- amorphous In-Zn mixed oxide with a molar In-to-Zn ratio of 1:3, Zn atom (bonded to 4 O; 3.97 Å from the defect) at interstitial H (charge -1; as H on metal; nearest metals Zn at 1.7 Å, Zn at 1.7 Å, Zn at 2.9 Å, In at 2.9 Å and Zn at 3.1 Å): r2SCAN (remark: such values missed their lab check; a learned potential made the glass; usually not the lowest form at this charge) zinc-67 quadrupolar coupling C_Q 31.3 MHz, η (EFG) 0.32
- amorphous InGaZnO_x (In/Ga/Zn molar ratio 1/1/4), Zn atom (with a share of the trapped electrons; neighbours O at 1.97, 2.02 and 2.14 Å; nearest metal Zn at 2.55 Å; 1.67 Å from the defect) at an O vacancy (charge 0; the missing O was bonded to 4 Zn; nearest metals Zn at 1.7 Å, Zn at 1.9 Å, Zn at 1.9 Å, Zn at 3.0 Å and In at 3.4 Å): LAK on r2SCAN geometries (remark: such values missed their lab check; a learned potential made the glass) zinc-67 quadrupolar coupling C_Q 23.5 MHz, η (EFG) 0.49
- amorphous InGaZnO4, Zn atom (bonded to 4 O; 3.60 Å from the defect) at an O vacancy holding one H (charge -1; as H on metal; the missing O was bonded to 2 Ga and 1 Zn; nearest metals Zn at 1.6 Å, Ga at 1.8 Å, Ga at 1.9 Å, Zn at 3.2 Å and In at 3.3 Å): LAK on r2SCAN geometries (remark: such values missed their lab check; a learned potential made the glass; it may ionize in a larger cell; metals trap two of the electrons, and in HSE06 such forms are almost never as stable as charge +1) zinc-67 quadrupolar coupling C_Q 26.7 MHz
- amorphous In-Ga-Zn oxide (In:Ga:Zn = 1:2:1), Zn atom (bonded to 4 O; 3.77 Å from the defect) at interstitial H (charge +1; as a hydroxyl; nearest metals Ga at 2.5 Å, Ga at 2.5 Å, In at 2.6 Å, Ga at 2.9 Å and Ga at 3.3 Å): LAK on r2SCAN geometries (remark: such values missed their lab check; a learned potential made the glass) zinc-67 quadrupolar coupling C_Q -18.8 MHz
- amorphous InGaZnO_x (In/Ga/Zn molar ratio 1/1/2), Zn atom (bonded to 4 O; to 5 O without the defect; 2.24 Å from the defect) at an O vacancy (charge 0; the missing O was bonded to 1 Ga and 3 Zn; nearest metals Ga at 1.4 Å, Zn at 1.7 Å, Zn at 2.0 Å, Zn at 2.2 Å and In at 2.9 Å): LAK on r2SCAN geometries (remark: such values missed their lab check; a learned potential made the glass) zinc-67 quadrupolar coupling C_Q -16.9 MHz
- amorphous In-Zn mixed oxide with a molar In-to-Zn ratio of 1:1, Zn atom (bonded to 4 O; 3.43 Å from the defect) at an O vacancy (charge 0; the missing O was bonded to 2 In and 2 Zn; nearest metals Zn at 1.6 Å, In at 2.0 Å, Zn at 2.1 Å, In at 2.3 Å and Zn at 3.4 Å): LAK on r2SCAN geometries (remark: such values missed their lab check; a learned potential made the glass; it may ionize in a larger cell) zinc-67 quadrupolar coupling C_Q 22.7 MHz
- amorphous In-Ga-Zn oxide (In:Ga:Zn = 2:1:3), Zn atom (bonded to 4 O; 3.46 Å from the defect) at an O vacancy holding one H (charge +1; as H on metal; the missing O was bonded to 1 In and 2 Zn; nearest metals Zn at 2.0 Å, Zn at 2.2 Å, In at 2.5 Å, Zn at 3.0 Å and In at 3.1 Å): r2SCAN (remark: such values missed their lab check; a learned potential made the glass) zinc-67 quadrupolar coupling C_Q -26.0 MHz, η (EFG) 0.62
- amorphous In-Ga-Zn oxide (In:Ga:Zn = 1:3:6), Zn atom (bonded to 4 O; 3.85 Å from the defect) at an O vacancy (charge 0; the missing O was bonded to 2 Ga and 2 Zn; nearest metals Ga at 1.4 Å, Ga at 1.6 Å, Zn at 2.1 Å, Zn at 2.5 Å and Zn at 3.3 Å): LAK on r2SCAN geometries (remark: such values missed their lab check; a learned potential made the glass) zinc-67 quadrupolar coupling C_Q 25.1 MHz
- amorphous InGaZnO_x (In/Ga/Zn molar ratio 5/1/6), Zn atom (bonded to 4 O; 3.80 Å from the defect) at interstitial H (charge -1; as H on metal; nearest metals Zn at 1.6 Å, In at 2.0 Å, Zn at 3.0 Å, Ga at 3.1 Å and Zn at 3.2 Å): LAK on r2SCAN geometries (remark: such values missed their lab check; a learned potential made the glass; usually not the lowest form at this charge) zinc-67 quadrupolar coupling C_Q -12.8 MHz
- amorphous InGaZnO_x (In/Ga/Zn molar ratio 4/2/3), Zn atom (bonded to 5 O at 1.94 to 2.42 Å), pristine, quenched model 2: LAK on r2SCAN geometries (remark: such values missed their lab check; a learned potential made the glass; the sign means little, as η is near 1) zinc-67 quadrupolar coupling C_Q -17.1 MHz
- amorphous Ga-Zn mixed oxide with a molar Ga-to-Zn ratio of 1:2, Zn atom (bonded to 4 O at 1.94 to 2.00 Å), pristine, quenched model 2: HSE06 on r2SCAN geometries (remark: such values missed their lab check; a learned potential made the glass) zinc-67 quadrupolar coupling C_Q 13.3 MHz
- amorphous InGaZnO_x (In/Ga/Zn molar ratio 1/3/2), Zn atom (bonded to 4 O; 2.91 Å from the defect) at interstitial H (charge +1; as a hydroxyl; nearest metals Zn at 2.4 Å, In at 2.5 Å, In at 2.8 Å, Ga at 2.9 Å and Zn at 2.9 Å): LAK on r2SCAN geometries (remark: such values missed their lab check; a learned potential made the glass) zinc-67 quadrupolar coupling C_Q 19.2 MHz
- amorphous In-Zn mixed oxide with a molar In-to-Zn ratio of 1:2, Zn atom (bonded to 4 O; 2.49 Å from the defect) at an O vacancy holding two H (charge 0; as two H on metals; the missing O was bonded to 2 In and 2 Zn; nearest metals Zn at 1.9 Å, In at 2.1 Å, In at 2.2 Å, Zn at 3.0 Å and Zn at 3.3 Å): HSE06 on r2SCAN geometries (remark: such values missed their lab check; a learned potential made the glass) zinc-67 quadrupolar coupling C_Q -22.9 MHz
- amorphous In-Zn mixed oxide with a molar In-to-Zn ratio of 2:1, Zn atom (bonded to 4 O; 3.45 Å from the defect) at an O vacancy (charge +2; the missing O was bonded to 3 In; nearest metals In at 2.2 Å, In at 2.4 Å, In at 2.6 Å, In at 3.2 Å and Zn at 3.3 Å): HSE06 on r2SCAN geometries (remark: such values missed their lab check; a learned potential made the glass) zinc-67 quadrupolar coupling C_Q 27.4 MHz
- amorphous InGaZnO_x (In/Ga/Zn molar ratio 3/1/2), Zn atom (neighbours O at 2.05, 2.11, 2.18, 2.23 and 2.26 Å; H at 1.80 Å; nearest metal Zn at 2.86 Å; 1.77 Å from the defect) at an O vacancy holding one H (charge +1; as H on metal; the missing O was bonded to 2 In and 2 Zn; nearest metals Zn at 1.8 Å, In at 2.1 Å, In at 2.5 Å, Zn at 2.6 Å and In at 3.1 Å): r2SCAN (remark: such values missed their lab check; a learned potential made the glass; the sign means little, as η is near 1) zinc-67 quadrupolar coupling C_Q 9.7 MHz, η (EFG) 0.95
- amorphous InGaZnO_x (In/Ga/Zn molar ratio 2/1/1), Zn atom (bonded to 5 O at 1.89 to 2.49 Å), pristine, quenched model 3: HSE06 on r2SCAN geometries (remark: such values missed their lab check; a learned potential made the glass) zinc-67 quadrupolar coupling C_Q -24.5 MHz
- amorphous InGaZnO_x (In/Ga/Zn molar ratio 1/4/1), Zn atom (bonded to 5 O; to 4 O without the defect; 3.70 Å from the defect) at an O vacancy holding one H (charge -1; as H on metal; the missing O was bonded to 3 Ga; nearest metals Ga at 1.8 Å, Ga at 2.0 Å, Ga at 2.3 Å, In at 2.8 Å and Ga at 2.9 Å): r2SCAN (remark: such values missed their lab check; a learned potential made the glass; metals trap two of the electrons, and in HSE06 such forms are almost never as stable as charge +1; includes a lasting rearrangement of the glass) zinc-67 quadrupolar coupling C_Q 27.3 MHz, η (EFG) 0.66